MoPd2NiGe2 (P-4m2), -2.4% biaxial strain in the (100) plane by LDA (remark: doubtful: the cells may differ in a second way, such as a distortion that only some of them made, so their differences needn't come from the stated change) => density of states within about 0.2 eV of the Fermi energy 1.031 states/eV per atom